DFT results

1. amorphous In-Zn mixed oxide with a molar In-to-Zn ratio of 1:5, Zn atom (neighbours O at 1.98, 1.98 and 2.00 Å; H at 1.69 Å; nearest metal Zn at 2.92 Å; 1.69 Å from the defect) at an O vacancy holding two H (charge +2; as one H on metal and a hydroxyl; the missing O was bonded to 2 In and 2 Zn; nearest metals Zn at 1.9 Å, Zn at 1.9 Å, In at 2.6 Å, In at 2.9 Å and Zn at 3.3 Å): LAK on r²SCAN geometries (remark: such values missed their lab check; a learned potential made the glass) ⁶⁷Zn quadrupole coupling constant (C_Q) 6.6 MHz, asymmetry parameter η of the electric field gradient tensor 0.30
2. amorphous In-Zn mixed oxide with a molar In-to-Zn ratio of 1:3, Zn atom (bonded to 4 O; 2.95 Å from the defect) at interstitial H (charge -1; as a hydroxyl; nearest metals Zn at 2.5 Å, In at 2.5 Å, Zn at 2.6 Å, In at 2.7 Å and Zn at 2.7 Å): r2SCAN (remark: such values missed their lab check; a learned potential made the glass; it may ionize in a larger cell; metals trap two of the electrons, and in HSE06 such forms are almost never as stable as charge +1) ⁶⁷Zn quadrupole coupling constant (C_Q) 27.5 MHz, asymmetry parameter η of the electric field gradient tensor 0.33